First-principles data

Dy2O3 [Ia-3], interstitial Fe
functional: DD-RSH-CAM
remark: 4f levels left out
transition level above valence band (0/-1): 6.39 eV
transition level below conduction band (0/-1): 0.52 eV